Relaxed structures from a DFT study of In on Ga's site at the P core of the Lomer edge dislocation in GaP (F-43m)

They can include metastable forms and reference structures, such as a clean host or a free molecule. Learned potentials proposed many of the starting structures, and made any amorphous part.

The defect in the dipole's cell (Ga279InP280), relaxed in r2SCAN:
560
Lattice="19.1433 -19.3605 -1.9294 19.1434 19.3605 1.9258 0 0 15.4207" pbc="T T T"
Ga 19.175 -17.3 0
P 17.375 -15.861 0.001
P 21.188 -15.92 -0.002
Ga 19.657 -11.771 -0.002
Ga 23.492 -11.807 -0.002
Ga 15.909 -11.669 -0.001
Ga 12.146 -11.506 -0.001
P 25.491 -10.46 -0.002
P 21.594 -10.389 -0.002
P 10.207 -10.255 -0.001
P 14.077 -10.261 -0.001
P 17.821 -10.337 -0.001
Ga 8.295 -6.414 -0.001
Ga 12.118 -6.414 -0.001
Ga 15.87 -6.311 -0.001
Ga 19.589 -6.223 -0.002
Ga 23.446 -6.21 -0.002
Ga 27.368 -6.148 0.014
Ga 31.334 -6.149 0.013
P 10.207 -5.16 -0.001
P 6.46 -5.024 -0.001
P 13.954 -5.024 -0.001
P 17.654 -4.841 -0.002
P 21.464 -4.828 -0.002
P 25.351 -4.772 -0.003
P 33.35 -4.772 -0.003
Ga 8.997 -1.19 -0.001
Ga 11.417 -1.191 -0.001
Ga 5.329 -0.791 0
Ga 15.085 -0.791 -0.001
Ga 1.478 -0.714 0.001
Ga 18.936 -0.714 -0.001
Ga 22.814 -0.667 0.001
Ga 35.887 -0.667 0
Ga 26.733 -0.541 0.019
Ga 31.968 -0.54 0.018
P 29.351 -4.725 0.086
P 18.79 -18.647 1.926
Ga 21.398 -14.554 1.926
Ga 17.587 -14.503 1.928
P 23.406 -13.204 1.925
P 19.546 -13.137 1.927
P 15.837 -12.994 1.927
Ga 10.207 -8.963 1.927
Ga 14.068 -8.967 1.926
Ga 17.822 -8.997 1.926
Ga 21.597 -8.999 1.925
Ga 25.478 -9.036 1.93
P 8.273 -7.704 1.927
P 12.141 -7.704 1.926
P 15.946 -7.625 1.926
P 19.688 -7.591 1.926
P 23.529 -7.615 1.926
P 27.408 -7.581 1.936
Ga 10.207 -3.881 1.927
Ga 6.578 -3.717 1.927
Ga 13.836 -3.716 1.927
Ga 17.462 -3.484 1.926
Ga 21.281 -3.453 1.925
Ga 25.219 -3.373 1.924
Ga 33.483 -3.373 1.924
Ga 29.351 -3.234 1.95
P 8.451 -2.429 1.926
P 11.963 -2.429 1.927
P 4.92 -2.129 1.927
P 15.494 -2.128 1.926
P 19.281 -2.065 1.926
P 23.139 -2.032 1.926
P 35.562 -2.032 1.924
P 27.144 -1.924 1.923
P 31.557 -1.924 1.922
Ga 7.861 1.831 1.927
Ga 12.553 1.831 1.927
Ga 3.889 2.012 1.928
Ga 16.525 2.012 1.926
Ga 20.383 2.06 1.927
Ga 24.162 2.13 1.934
Ga 34.541 2.131 1.932
Ga 27.701 2.578 1.926
Ga 31.001 2.579 1.926
P 10.207 2.983 1.927
P 5.991 3.329 1.927
P 14.423 3.329 1.926
P 18.37 3.44 1.926
P 22.184 3.499 1.929
P 25.756 3.772 1.927
P 32.946 3.773 1.926
P 29.351 4.124 1.927
Ga 8.268 7.413 1.927
Ga 12.146 7.413 1.927
Ga 16.065 7.553 1.926
Ga 19.901 7.589 1.926
Ga 23.649 7.691 1.926
Ga 27.412 7.854 1.925
P 10.207 8.879 1.927
P 14.067 8.9 1.927
P 17.964 8.971 1.926
P 21.737 9.024 1.926
P 25.48 9.1 1.925
Ga 23.688 13.05 1.925
Ga 16.111 13.15 1.927
Ga 19.968 13.138 1.926
P 18.093 14.533 1.926
P 21.903 14.52 1.926
Ga 19.171 -17.302 3.853
P 17.368 -15.866 3.853
P 21.185 -15.922 3.852
Ga 19.658 -11.77 3.853
Ga 23.49 -11.81 3.854
Ga 15.908 -11.669 3.854
Ga 12.146 -11.504 3.854
P 25.488 -10.465 3.856
P 21.594 -10.389 3.853
P 10.207 -10.253 3.854
P 14.078 -10.259 3.854
P 17.82 -10.337 3.854
Ga 8.295 -6.414 3.855
Ga 12.119 -6.414 3.854
Ga 15.871 -6.31 3.854
Ga 19.591 -6.222 3.853
Ga 23.448 -6.21 3.852
Ga 27.376 -6.131 3.855
Ga 31.326 -6.131 3.855
P 10.207 -5.16 3.854
P 6.46 -5.024 3.855
P 13.954 -5.024 3.854
P 17.656 -4.84 3.853
P 21.467 -4.828 3.853
P 25.353 -4.772 3.852
P 33.348 -4.772 3.852
P 29.351 -4.66 3.869
Ga 8.997 -1.19 3.854
Ga 11.417 -1.19 3.854
Ga 5.326 -0.792 3.855
Ga 15.088 -0.791 3.854
Ga 1.471 -0.715 3.855
Ga 18.943 -0.715 3.853
Ga 22.827 -0.669 3.853
Ga 35.874 -0.669 3.852
Ga 26.778 -0.575 3.853
Ga 31.923 -0.575 3.852
P 7.426 0.514 3.854
P 12.987 0.514 3.854
P 3.521 0.665 3.855
P 16.893 0.665 3.853
P 20.767 0.713 3.853
P 24.652 0.788 3.853
P 34.05 0.789 3.852
P 28.23 1.294 3.852
P 30.472 1.294 3.852
Ga 10.207 4.449 3.854
Ga 6.152 4.712 3.855
Ga 14.263 4.712 3.854
Ga 18.16 4.807 3.854
Ga 21.971 4.857 3.856
Ga 25.659 5.094 3.854
Ga 33.043 5.095 3.853
Ga 29.351 5.37 3.855
P 8.247 5.967 3.854
P 12.167 5.967 3.854
P 16.151 6.156 3.854
P 20.012 6.223 3.854
P 23.721 6.366 3.853
P 27.417 6.573 3.854
P 31.284 6.574 3.853
Ga 10.207 10.319 3.857
Ga 14.08 10.324 3.859
Ga 17.961 10.361 3.854
Ga 21.735 10.364 3.853
Ga 25.49 10.393 3.853
P 16.029 11.745 3.855
P 23.611 11.735 3.853
P 12.149 11.779 3.865
P 19.869 11.769 3.854
Ga 18.277 15.907 3.853
Ga 22.095 15.877 3.853
P 20.277 17.296 3.853
P 18.79 -18.647 5.781
Ga 21.396 -14.555 5.78
Ga 17.587 -14.503 5.778
P 23.404 -13.207 5.78
P 19.545 -13.138 5.78
P 15.837 -12.994 5.781
Ga 10.207 -8.963 5.782
Ga 14.068 -8.967 5.782
Ga 17.823 -8.997 5.781
Ga 21.597 -8.999 5.78
Ga 25.482 -9.03 5.78
P 8.273 -7.704 5.782
P 12.141 -7.704 5.782
P 15.947 -7.625 5.781
P 19.689 -7.591 5.781
P 23.53 -7.614 5.78
P 27.415 -7.569 5.78
Ga 10.207 -3.881 5.782
Ga 6.577 -3.716 5.782
Ga 13.837 -3.716 5.782
Ga 17.463 -3.483 5.781
Ga 21.283 -3.453 5.78
Ga 25.222 -3.373 5.78
Ga 33.48 -3.373 5.78
Ga 29.351 -3.224 5.78
P 8.451 -2.428 5.782
P 11.963 -2.429 5.782
P 4.919 -2.129 5.782
P 15.495 -2.129 5.781
P 19.283 -2.065 5.781
P 23.142 -2.033 5.78
P 35.559 -2.033 5.779
P 27.15 -1.927 5.78
P 31.551 -1.927 5.78
Ga 7.859 1.83 5.782
Ga 12.555 1.83 5.781
Ga 3.886 2.011 5.782
Ga 16.528 2.011 5.781
Ga 20.387 2.059 5.78
Ga 24.172 2.12 5.781
Ga 34.53 2.121 5.779
Ga 27.701 2.574 5.78
Ga 31.001 2.575 5.78
P 10.207 2.982 5.781
P 5.99 3.328 5.782
P 14.424 3.328 5.781
P 18.373 3.439 5.781
P 22.19 3.493 5.781
P 25.757 3.771 5.78
P 32.944 3.772 5.78
P 29.351 4.121 5.78
Ga 8.268 7.41 5.783
Ga 12.147 7.41 5.782
Ga 16.067 7.55 5.783
Ga 19.901 7.59 5.781
Ga 23.65 7.692 5.78
Ga 27.412 7.856 5.781
P 10.207 8.876 5.784
P 14.069 8.895 5.785
P 17.964 8.971 5.782
P 21.737 9.024 5.781
P 25.48 9.101 5.781
Ga 19.967 13.138 5.781
Ga 23.687 13.05 5.781
Ga 16.11 13.15 5.782
P 18.09 14.532 5.781
P 21.901 14.52 5.781
Ga 19.175 -17.3 7.707
P 17.374 -15.861 7.705
P 21.187 -15.921 7.708
Ga 19.657 -11.771 7.708
Ga 23.49 -11.811 7.706
Ga 15.908 -11.67 7.709
Ga 12.146 -11.506 7.709
P 25.488 -10.466 7.704
P 21.593 -10.389 7.707
P 10.207 -10.255 7.709
P 14.077 -10.26 7.709
P 17.82 -10.337 7.709
Ga 8.295 -6.414 7.71
Ga 12.119 -6.414 7.709
Ga 15.871 -6.31 7.709
Ga 19.591 -6.222 7.708
Ga 23.448 -6.21 7.708
Ga 27.376 -6.131 7.705
Ga 31.326 -6.131 7.705
P 10.207 -5.16 7.71
P 6.46 -5.024 7.71
P 13.954 -5.024 7.709
P 17.656 -4.84 7.708
P 21.467 -4.828 7.708
P 25.353 -4.772 7.708
P 33.348 -4.772 7.708
P 29.351 -4.661 7.691
Ga 8.997 -1.19 7.709
Ga 11.418 -1.19 7.709
Ga 5.326 -0.791 7.71
Ga 15.088 -0.791 7.709
Ga 1.471 -0.715 7.71
Ga 18.943 -0.715 7.708
Ga 22.828 -0.669 7.708
Ga 35.874 -0.669 7.707
Ga 26.779 -0.575 7.708
Ga 31.923 -0.575 7.708
P 7.426 0.514 7.71
P 12.987 0.514 7.709
P 3.521 0.665 7.71
P 16.893 0.665 7.708
P 20.767 0.713 7.708
P 24.652 0.788 7.708
P 34.05 0.788 7.706
P 28.23 1.294 7.708
P 30.472 1.294 7.708
Ga 10.207 4.447 7.709
Ga 6.151 4.711 7.709
Ga 14.263 4.711 7.709
Ga 18.162 4.805 7.708
Ga 21.971 4.856 7.706
Ga 25.659 5.094 7.707
Ga 33.042 5.095 7.707
Ga 29.351 5.37 7.706
P 8.247 5.965 7.709
P 12.167 5.964 7.709
P 16.153 6.153 7.709
P 20.013 6.222 7.707
P 23.721 6.366 7.707
P 27.417 6.573 7.707
P 31.284 6.574 7.707
Ga 10.207 10.322 7.709
Ga 14.076 10.33 7.709
Ga 17.96 10.361 7.709
Ga 21.735 10.364 7.708
Ga 25.49 10.393 7.708
P 16.028 11.746 7.709
P 23.611 11.735 7.708
P 12.142 11.791 7.709
P 19.868 11.769 7.709
Ga 18.274 15.908 7.709
Ga 22.094 15.877 7.709
P 20.275 17.295 7.708
P 18.798 -18.645 9.635
Ga 21.398 -14.553 9.636
Ga 17.588 -14.503 9.635
P 23.407 -13.204 9.635
P 19.546 -13.138 9.636
P 15.837 -12.994 9.636
Ga 10.207 -8.964 9.637
Ga 14.068 -8.967 9.636
Ga 17.822 -8.997 9.636
Ga 21.597 -8.999 9.635
Ga 25.478 -9.037 9.629
P 8.273 -7.705 9.637
P 12.141 -7.704 9.637
P 15.946 -7.626 9.636
P 19.688 -7.592 9.635
P 23.529 -7.616 9.634
P 27.408 -7.582 9.624
Ga 10.207 -3.881 9.637
Ga 6.578 -3.716 9.637
Ga 13.836 -3.716 9.637
Ga 17.462 -3.483 9.636
Ga 21.281 -3.453 9.636
Ga 25.218 -3.373 9.636
Ga 33.483 -3.373 9.636
Ga 29.351 -3.237 9.611
P 8.451 -2.428 9.637
P 11.963 -2.429 9.637
P 4.92 -2.129 9.638
P 15.494 -2.128 9.636
P 19.281 -2.065 9.636
P 23.139 -2.032 9.635
P 35.562 -2.032 9.634
P 27.144 -1.925 9.638
P 31.557 -1.925 9.638
Ga 7.86 1.83 9.637
Ga 12.554 1.83 9.636
Ga 3.889 2.012 9.637
Ga 16.526 2.012 9.636
Ga 20.383 2.06 9.634
Ga 24.162 2.13 9.627
Ga 34.54 2.131 9.626
Ga 27.701 2.578 9.634
Ga 31.001 2.578 9.634
P 10.207 2.982 9.637
P 5.991 3.329 9.637
P 14.423 3.328 9.637
P 18.37 3.44 9.636
P 22.184 3.498 9.633
P 25.756 3.772 9.634
P 32.946 3.773 9.634
P 29.351 4.124 9.634
Ga 8.268 7.41 9.636
Ga 12.147 7.41 9.635
Ga 16.068 7.55 9.635
Ga 19.901 7.589 9.635
Ga 23.65 7.691 9.635
Ga 27.412 7.854 9.635
P 10.207 8.875 9.635
P 14.069 8.895 9.633
P 17.965 8.97 9.636
P 21.738 9.023 9.635
P 25.48 9.1 9.636
Ga 16.11 13.15 9.637
Ga 19.967 13.138 9.636
Ga 23.687 13.05 9.636
P 18.09 14.532 9.636
P 21.901 14.52 9.636
Ga 27.369 -6.148 11.545
Ga 31.331 -6.147 11.545
P 29.35 -4.725 11.476
Ga 26.734 -0.541 11.542
Ga 31.968 -0.54 11.541
Ga 19.176 -17.3 11.564
P 17.374 -15.862 11.564
P 21.188 -15.92 11.563
Ga 19.658 -11.771 11.563
Ga 23.493 -11.807 11.563
Ga 15.909 -11.669 11.564
Ga 12.146 -11.506 11.564
P 25.491 -10.46 11.562
P 21.594 -10.389 11.563
P 10.207 -10.255 11.565
P 14.077 -10.261 11.564
P 17.821 -10.337 11.564
Ga 8.296 -6.415 11.565
Ga 12.118 -6.414 11.564
Ga 15.87 -6.311 11.564
Ga 19.589 -6.223 11.563
Ga 23.447 -6.211 11.562
P 10.207 -5.16 11.565
P 6.46 -5.024 11.565
P 13.954 -5.024 11.564
P 17.654 -4.841 11.564
P 21.464 -4.828 11.563
P 25.351 -4.772 11.563
P 33.35 -4.772 11.563
Ga 8.997 -1.19 11.564
Ga 11.417 -1.191 11.565
Ga 5.329 -0.791 11.565
Ga 15.085 -0.791 11.564
Ga 1.477 -0.714 11.565
Ga 18.937 -0.714 11.563
Ga 22.814 -0.668 11.56
Ga 35.887 -0.668 11.559
P 7.428 0.515 11.565
P 12.986 0.515 11.564
P 3.525 0.666 11.565
P 16.889 0.666 11.563
P 20.76 0.715 11.563
P 24.628 0.803 11.555
P 34.074 0.804 11.553
P 28.229 1.296 11.561
P 30.473 1.296 11.561
Ga 10.207 4.449 11.564
Ga 6.152 4.712 11.565
Ga 14.262 4.712 11.564
Ga 18.16 4.807 11.564
Ga 21.971 4.857 11.562
Ga 25.658 5.093 11.562
Ga 33.043 5.094 11.562
Ga 29.351 5.369 11.562
P 8.248 5.967 11.565
P 12.167 5.967 11.564
P 16.151 6.156 11.564
P 20.012 6.222 11.564
P 23.721 6.366 11.563
P 27.417 6.572 11.563
P 31.284 6.572 11.562
Ga 10.208 10.319 11.562
Ga 14.08 10.324 11.558
Ga 17.961 10.361 11.564
Ga 21.735 10.363 11.563
Ga 25.49 10.393 11.563
P 16.029 11.744 11.563
P 23.611 11.735 11.563
P 12.15 11.779 11.553
P 19.869 11.769 11.563
Ga 18.277 15.907 11.564
Ga 22.096 15.877 11.564
P 20.277 17.296 11.564
P 18.798 -18.645 13.492
Ga 21.399 -14.553 13.491
Ga 17.588 -14.503 13.492
P 23.407 -13.203 13.491
P 19.547 -13.138 13.491
P 15.837 -12.994 13.492
Ga 10.207 -8.964 13.492
Ga 14.068 -8.968 13.492
Ga 17.823 -8.997 13.491
Ga 21.598 -8.999 13.491
Ga 25.484 -9.028 13.49
P 8.273 -7.705 13.492
P 12.141 -7.704 13.492
P 15.946 -7.626 13.492
P 19.689 -7.591 13.491
P 23.529 -7.614 13.491
P 27.416 -7.567 13.49
Ga 10.207 -3.881 13.492
Ga 6.58 -3.717 13.492
Ga 13.834 -3.717 13.492
Ga 17.456 -3.484 13.491
Ga 21.266 -3.453 13.491
Ga 25.177 -3.373 13.49
Ga 33.525 -3.373 13.49
In 29.35 -3.147 13.493
P 8.452 -2.428 13.492
P 11.962 -2.429 13.492
P 4.923 -2.128 13.493
P 15.49 -2.128 13.492
P 19.272 -2.063 13.491
P 23.115 -2.028 13.491
P 35.586 -2.028 13.49
P 27.024 -1.852 13.491
P 31.677 -1.852 13.49
Ga 7.861 1.831 13.492
Ga 12.553 1.831 13.492
Ga 3.89 2.012 13.493
Ga 16.525 2.012 13.491
Ga 20.382 2.061 13.491
Ga 24.163 2.13 13.491
Ga 34.539 2.131 13.49
Ga 27.702 2.575 13.491
Ga 31 2.576 13.491
P 10.207 2.983 13.492
P 5.992 3.329 13.492
P 14.422 3.329 13.492
P 18.369 3.441 13.492
P 22.184 3.498 13.491
P 25.758 3.771 13.491
P 32.944 3.772 13.49
P 29.351 4.123 13.491
Ga 8.268 7.413 13.492
Ga 12.146 7.413 13.492
Ga 16.065 7.553 13.492
Ga 19.901 7.589 13.491
Ga 23.649 7.691 13.491
Ga 27.412 7.854 13.491
P 10.207 8.879 13.492
P 14.067 8.9 13.491
P 17.964 8.971 13.492
P 21.737 9.024 13.491
P 25.48 9.099 13.491
Ga 23.688 13.05 13.491
Ga 16.111 13.15 13.491
Ga 19.968 13.137 13.491
P 18.093 14.532 13.492
P 21.903 14.519 13.491
P 7.428 0.515 15.42
P 12.986 0.515 15.419
P 3.525 0.666 15.421
P 16.889 0.667 15.419
P 20.759 0.715 15.42
P 24.628 0.804 15.428
P 34.074 0.805 15.426
P 28.229 1.296 15.42
P 30.474 1.296 15.421
Ga 10.207 4.449 15.42
Ga 6.152 4.713 15.42
Ga 14.262 4.713 15.42
Ga 18.159 4.807 15.419
Ga 21.97 4.857 15.42
Ga 25.658 5.093 15.419
Ga 33.043 5.094 15.418
Ga 29.351 5.369 15.419
P 8.248 5.968 15.42
P 12.167 5.968 15.42
P 16.151 6.157 15.419
P 20.012 6.222 15.419
P 23.72 6.366 15.418
P 27.417 6.572 15.419
P 31.284 6.572 15.418
Ga 10.207 10.324 15.42
Ga 14.074 10.333 15.419
Ga 17.96 10.361 15.419
Ga 21.735 10.363 15.419
Ga 25.49 10.393 15.418
P 16.028 11.746 15.419
P 23.611 11.735 15.418
P 12.142 11.793 15.419
P 19.869 11.769 15.419
Ga 18.292 15.907 15.419
Ga 22.101 15.876 15.419
P 20.286 17.297 15.419
